Computed values

BLYP gives MoNi3Pd4 [P-4m2, No. 115] a computed band gap E_g of 0.00 eV. evGW0@r²SCAN gives Mg2SnGeO6 [C2/m, No. 12] (1 + 1 superlattice) a computed band gap E_g of 4.79 eV. LDA (VWN) predicts that TaN [P-62m] has a computed band gap E_g of 0.00 eV. When it is measured, the band gap is 0 eV (ε, hexagonal, a metal, no gap). PBEsol+SOC predicts that MnAl2Ge [P63/mmc] has a computed band gap E_g of 0.00 eV.